First-principles data

compound & symmetry & case & functional & VBM depth below vacuum [eV] \\
\hline
(11-20) BaSrAs2 surface & P-62m, No. 189 & terminated by 2 Ba, with Ba beneath, from the bulk band edges & r2SCAN+rVV10 & 1.8 \\